atomic Br adsorbed on Si-terminated C54-TiSi2(111) by rev-vdW-DF2 → nearest surface Si distance from adsorbate Br 2.41 angstrom, nearest surface Ti distance from adsorbate Br 2.86 angstrom